Compound & Symmetry & Theory & Result \\
\hline
Pd2PtSn4 & C2/m & DFT (r2SCAN) & mean Bader charge (Pd) -0.64 e; mean Bader charge (Pt) -1.06 e; mean Bader charge (Sn) 0.59 e \\
Ag2YZn9 & R-3m & DFT (r2SCAN) & mean Bader charge (Y) 1.63 e; mean Bader charge (Ag) -0.18 e; mean Bader charge (Zn) -0.14 e \\
B4CrGd & Pbam & DFT (r2SCAN) & mean Bader charge (Gd) 1.61 e; mean Bader charge (Cr) 0.90 e; mean Bader charge (B) -0.63 e \\
Ru2HfAl & Fm-3m & DFT (r2SCAN) & mean Bader charge (Ru) -1.65 e; mean Bader charge (Hf) 1.59 e; mean Bader charge (Al) 1.70 e \\
NASICON-type magnesium titanium phosphate & - & DFT (r2SCAN) & mean Bader charge (Mg) 1.80 e; mean Bader charge (Ti) 2.46 e; mean Bader charge (P) 3.91 e; mean Bader charge (O) -1.46 e \\
AgCl3Zn & C2/c & r2SCAN+rVV10 & mean Bader charge (Ag) 0.64 e; mean Bader charge (Zn) 1.18 e; mean Bader charge (Cl) -0.61 e \\
Os4P12Pu & Im-3 & DFT (r2SCAN) & mean Bader charge (Pu) 1.67 e; mean Bader charge (Os) 0.04 e; mean Bader charge (P) -0.15 e \\
Ag2CaCl6Na2 & C2/m & r2SCAN+rVV10 & mean Bader charge (Na) 0.88 e; mean Bader charge (Ag) 0.62 e; mean Bader charge (Ca) 1.59 e; mean Bader charge (Cl) -0.76 e \\
Ba4PSn & P4/mmm & DFT (r2SCAN) & mean Bader charge (Ba) 1.12 e; mean Bader charge (Sn) -2.42 e; mean Bader charge (P) -2.07 e \\
NaCu2O2 & Pnma & r2SCAN+U & mean Bader charge (Na) 0.86 e; mean Bader charge (Cu) 0.77 e; mean Bader charge (O) -1.20 e \\
Ba2MgSn3 & Cm & DFT (r2SCAN) & mean Bader charge (Ba) 1.23 e; mean Bader charge (Mg) 1.29 e; mean Bader charge (Sn) -1.25 e \\
TiRhIr2Al4 & R-3m & DFT (r2SCAN) & mean Bader charge (Ti) 1.07 e; mean Bader charge (Rh) -1.79 e; mean Bader charge (Ir) -3.60 e; mean Bader charge (Al) 1.98 e \\